Calculated properties

Compound	Space group	Case	Functional	Remark	Result	experiment
InSc3N4	Pmmn	-	DFT (PBEsol)	-	density 4.684 g/cm^3; average nearest-neighbor distance ⟨dNN⟩ 2.127 angstrom; cell parameter a 3.718 angstrom; lattice parameter b 4.526 angstrom; unit-cell parameter c 12.88 angstrom; average distance from the Sc site to its 4 nearest neighbors 2.163 angstrom	-
FePd	Pm-3m	-	DFT (PBEsol)	not the ground state	density 9.994 g/cm^3; average nearest-neighbor distance ⟨dNN⟩ 2.597 angstrom; cell parameter a 2.999 angstrom; minimum distance from Pd to any other atom 2.597 angstrom	-
NiAl	Pnma	-	DFT (PBE)	-	density 5.767 g/cm^3; average nearest-neighbor distance ⟨dNN⟩ 2.470 angstrom; cell parameter a 4.743 angstrom; lattice parameter b 4.151 angstrom; unit-cell parameter c 5.012 angstrom; average distance from the Al site to its 6 nearest neighbors 2.523 angstrom	NiAl (Pm-3m): density 5.86 g/cm³
Al3GaBi4	P-43m	-1% biaxial strain in the (001) plane	DFT (PBEsol)	-	density 6.471 g/cm^3; average nearest-neighbor distance ⟨dNN⟩ 2.738 angstrom; shortest center-to-vertex distance in the Al coordination polyhedron 2.740 angstrom; distance from aluminum to the furthest atom in its first coordination sphere 2.741 angstrom; (001) out-of-plane strain 1.117 %	-